Simulation summary

formula	space group	functional	width of the hyperbolic region [eV]	mean ε2 over 800–2500 nm (interband only, no Drude term)
Y2SeBr2	#166	r²SCAN+rVV10	1.38	5.0
CuTi2Zr	#123	r2SCAN	0.00	54
Mg2Pd4Cu2B	I4/mmm	r2SCAN	0.00	33
CaSb2	#63	r²SCAN+rVV10	0.74	30
AlAuCu2	#59	r2SCAN	0.00	32
Zn4Cu4Sr3	#71	r2SCAN	0.00	35
Zn2AuCu3	#15	r2SCAN	0.00	26
Ga2InSc6	#71	r2SCAN	0.00	37
ZnAu5Sc4	#123	r2SCAN	0.00	30
SnAlCa	#62	r2SCAN	0.00	29
Zr2CuAl	P4/mmm	r2SCAN	0.00	41
Sn2Au8Ca	#71	r2SCAN	0.00	55
SrZn4Ga3	P4/mmm	r2SCAN	0.00	33
CaPd5In2	Immm	r2SCAN	0.00	35
Sr2Au3Zn6	P-62m	r2SCAN	0.00	47
SnIn6Ag	#2	r2SCAN	0.00	80
La3YAl4	P4/mmm	r2SCAN	0.00	35
Zn3Pt2	#43	r2SCAN	0.00	33
Au5Ag2La5	#12	r2SCAN	0.00	43
AuAg2Sc	#59	r2SCAN	0.00	30
Co3Zr2Si	#194	r2SCAN	0.00	49
BiY5Te5	#12	r²SCAN+rVV10	0.00	4.4
Ga6Pt8Rh	#148	r2SCAN	0.00	33
GaFeMnCr	#119	r2SCAN	0.00	31